Compound & Symmetry & Case & measured & Theory & Remark & Bulk modulus [GPa] \\
\hline
Co3Pd2 & P-3m1 & - & - & EAM (force field) & - & 186 \\
rhombohedral Ba$_{2}$SBr$_{2}$ & R$\bar{3}$m & with the lattice vectors of Pb$_{2}$SBr$_{2}$ & - & LDA & - & 70 \\
monoclinic TaNbAs$_{2}$P$_{2}$ & Pm & - & - & r²SCAN & - & 151 \\
orthorhombic Mg$_{2}$Zn$_{2}$S$_{3}$Se & Cmm2 & - & - & GGA-PBEsol & - & 65 \\
Cu2CdSnSTe3 & Cm & - & - & MACE-MPA-0 (machine-learned potential) & - & 44 \\
orthorhombic Hf$_{3}$NbRu$_{3}$Co & Amm2 & - & - & MACE-MPA-0 (machine-learned potential) & - & 181 \\
tetragonal HfRh$_{2}$Cu & P4/mmm & - & - & PET-MAD-S 1.6 (machine-learned potential) & - & 209 \\
GaB2NP2 & P3m1 & - & - & SevenNet-0 (machine-learned potential) & - & 122 \\
SiO2 & C2/m & - & SiO2 (amorphous, fused quartz): bulk modulus = 36.9 GPa (293 K) & r²SCAN & - & 256 \\
tetragonal Ti$_{2}$Mo$_{5}$ & I4/mmm & - & - & r²SCAN & - & 212 \\
AgSbSe2 & R-3m & - & - & GGA-PBEsol & - & 71 \\
rhombohedral Ba$_{3}$PtPd$_{8}$ & R$\bar{3}$m & - & - & GGA-PBEsol & - & 108 \\
triclinic MgCdMn$_{4}$S$_{2}$Se$_{4}$ & P1 & - & - & MACE-MPA-0 (machine-learned potential) & not the ground state & 44 \\
tetragonal VPd$_{5}$Si & P4/mmm & - & - & r²SCAN & - & 182 \\
cubic Mg$_{6}$WO$_{8}$ & Fm$\bar{3}$m & - & - & GGA-PBEsol & - & 137 \\
orthorhombic SrAg$_{2}$Pt & Cmcm & - & - & GGA-PBEsol & - & 72 \\
Ba2SrCl6 & P-62m & - & - & HSE & - & 37 \\
tetragonal AgMg$_{5}$ & I4/mcm & - & - & PET-MAD-S 1.6 (machine-learned potential) & - & 40 \\
cubic SnAu & Pm$\bar{3}$m & - & - & LDA & - & 112 \\
Cd2Al3GaTe8 & C2 & - & - & PET-OMAD-S (machine-learned potential) & - & 29 \\
cubic Sc$_{2}$IrCu & Fm$\bar{3}$m & - & - & PET-OMAD-S (machine-learned potential) & - & 129 \\
cubic CaSnS$_{3}$ & Pm$\bar{3}$m & 12 GPa & - & LDA & - & 122 \\
rhombohedral YNi$_{2}$TaO$_{6}$ & R3 & with the lattice vectors of ScNi$_{2}$TaO$_{6}$ & - & GGA-PBEsol & - & 203 \\
trigonal Ag$_{2}$ClI & P3m1 & - & - & GFN1-xTB (tight binding) & - & 39 \\